Calculated properties

Ti3Nb2C4 [C2/m, monoclinic]
functional: r2SCAN
E_f: -0.86 eV atom⁻¹

SrRh6As4 [P-6m2, hexagonal]
functional: r2SCAN
E_f: -0.68 eV atom⁻¹

SrV2SiO8 [P-3]
functional: r2SCAN
E_f: -2.82 eV atom⁻¹

Zr3TiO8 [I-42m]
functional: r2SCAN
E_f: -3.62 eV atom⁻¹

fluorite NpO2
functional: r2SCAN
E_f: -3.69 eV atom⁻¹
lab value: formation enthalpy -256.7 kcal/mol (298 K, oxygen bomb calorimetry)

CsPbPO4 [Pnma, orthorhombic]
functional: r2SCAN
E_f: -2.21 eV atom⁻¹

AgTeF6 [Fm-3m, cubic]
functional: r2SCAN
E_f: -1.87 eV atom⁻¹

SrZr(AsO4)2 [C2/m]
functional: r2SCAN
E_f: -2.37 eV atom⁻¹